Computed values

r²SCAN run on Zr15N16 (space group P-1, No. 2), neutral nitrogen vacancy (V_N) finished: change in net magnetic moment per vacancy = 0.00 μB
r²SCAN run on Cu2MgGeTe4 (space group I-42m), neutral Te vacancy finished: change in net magnetic moment per vacancy = 0.00 μB
r2SCAN+rVV10 run on CsBi4Se7 (space group C2/m, No. 12), neutral selenium vacancy (V_Se) finished: change in net magnetic moment per vacancy = 0.00 μB
r²SCAN run on LaPdHg (space group P-62m, No. 189), neutral lanthanum vacancy (V_La) finished: change in net magnetic moment per vacancy = 0.00 μB
r²SCAN run on AlZr6N4 (space group Cmcm, No. 63), neutral nitrogen vacancy (V_N) finished: change in net magnetic moment per vacancy = 0.00 μB
r²SCAN run on ZrMoN2 (space group P6_3/mmc, No. 194), neutral nitrogen vacancy (V_N) finished: change in net magnetic moment per vacancy = 0.00 μB
r²SCAN run on Li2MgGeTe4 (space group I-42m, No. 121), neutral tellurium vacancy (V_Te) finished: change in net magnetic moment per vacancy = 0.00 μB
r²SCAN run on AuHgZn2As2Br2 (space group Pmma), neutral Br vacancy finished: change in net magnetic moment per vacancy = 0.00 μB
r²SCAN run on Ac5Rh2O12 (space group C2/m, No. 12), neutral oxygen vacancy (V_O) finished: change in net magnetic moment per vacancy = -2.01 μB
r²SCAN run on Mg3ZnSe4 (space group P-43m, No. 215), neutral selenium vacancy (V_Se) finished: change in net magnetic moment per vacancy = 0.00 μB
r²SCAN run on Y2BiO2 (space group I4/mmm, No. 139), neutral oxygen vacancy (V_O) finished: change in net magnetic moment per vacancy = 0.00 μB
r2SCAN+U run on BaNpO4 (space group Pbcm), neutral O vacancy finished: change in net magnetic moment per vacancy = 0.00 μB
r2SCAN+rVV10 run on Na3GeTe3 (space group P21/c), neutral Te vacancy finished: change in net magnetic moment per vacancy = 0.00 μB
r2SCAN+rVV10 run on CaSiF6 (space group R-3, No. 148), neutral silicon vacancy (V_Si) finished: change in net magnetic moment per vacancy = 0.00 μB
r²SCAN run on Sc4AgAlSi4 (space group P4/m, No. 83), neutral scandium vacancy (V_Sc) finished: change in net magnetic moment per vacancy = 0.00 μB
r²SCAN run on Ti8Hg4CN3 (space group P-3m1, No. 164), neutral nitrogen vacancy (V_N) finished: change in net magnetic moment per vacancy = 0.00 μB
r²SCAN run on BiSc6Se3 (space group P2_1/m, No. 11), neutral selenium vacancy (V_Se) finished: change in net magnetic moment per vacancy = 2.59 μB
r²SCAN run on Rb2Zn5As4 (space group Cmcm), neutral Zn vacancy finished: change in net magnetic moment per vacancy = 0.00 μB
r²SCAN run on TaCo2Al5 (space group I4/mmm, No. 139), neutral cobalt vacancy (V_Co) finished: change in net magnetic moment per vacancy = 0.00 μB
r²SCAN run on K2Mo3O10 (space group C2/c, No. 15), neutral oxygen vacancy (V_O) finished: change in net magnetic moment per vacancy = 2 μB
HSE06 run on La4Ti3O12 (space group R-3, No. 148), neutral oxygen vacancy (V_O) finished: change in net magnetic moment per vacancy = 0.00 μB
r2SCAN+U run on Fe2WO6 (space group Pbcn, No. 60), neutral oxygen vacancy (V_O) finished: change in net magnetic moment per vacancy = 0.00 μB
r²SCAN run on ZnGa2GeN4 (space group Pmn2_1, No. 31), neutral nitrogen vacancy (V_N) finished: change in net magnetic moment per vacancy = 1 μB
r²SCAN run on Li5RhZn2 (space group R-3m, No. 166), neutral zinc vacancy (V_Zn) finished: change in net magnetic moment per vacancy = 0.00 μB